First-principles data

monoclinic Li₂UBr₆ (010) (space group C2/m), 11.7 Å thin film; DFT-PBEsol; largest spin moment on one atom: 1.919 μB
triclinic H₄MnPO₅F (space group P-1); r²SCAN+rVV10; largest spin moment on one atom: 4.425 μB
Mg2Y3CrS8 (space group R-3m), As substituting for S (next to 1 Mg and 3 Y), 1 in 16; r²SCAN+rVV10; largest spin moment on one atom: 2.961 μB
monoclinic Ca₂CrNbO₆ (010) (space group P2₁/c), 8.2 Å thin film; r²SCAN+rVV10 (remark: not the ground state); largest spin moment on one atom: 2.515 μB
C3N (space group Cmmm), neutral N vacancy, 32-atom cell; rev-vdW-DF2 (remark: doubtful: differences from other cells or methods may come from unequal k-meshes, smearings or other settings); largest spin moment on one atom: 1.915 μB
CsMnBiCl6 (space group P312); TASK; largest spin moment on one atom: 4.635 μB
hexagonal Nb₂FeGa₃ (10-10) (space group P6₃/mmc), 8.7 Å thin film; HISS (remark: doubtful); largest spin moment on one atom: 2.782 μB
orthorhombic Rb₂TiF₅ (space group Immm); hybrid DFT (HSE06); largest spin moment on one atom: 0.785 μB
orthorhombic EuHgSnS₄ (space group Ama2); HSEsol; largest spin moment on one atom: 6.922 μB
orthorhombic KLiCu₂Cl₄ (space group I222), neutral chlorine vacancy (V_Cl), 32-atom simulation cell; hybrid DFT (HSE06) (remark: doubtful: the result may have an error that comes from the set-up or the analysis); largest spin moment on one atom: 0.127 μB
MoO3-II (space group P21/m), Bi substituting for Mo, 25% Bi; rMGGAC (remark: doubtful: differences from other cells or methods may come from unequal k-meshes, smearings or other settings); largest spin moment on one atom: 0.793 μB
orthorhombic MgCoCrS₄ (space group Imma); r²SCAN+rVV10; largest spin moment on one atom: 2.841 μB